Computed values

ordered Sc0.75In0.125Ga0.125N [No. 71] by GGA-PBEsol (remark: doubtful: it includes the strain energy of another functional's geometry) => mixing enthalpy with respect to Cmmm Sc3InN4 and Cmmm Sc3GaN4 7.187 meV atom⁻¹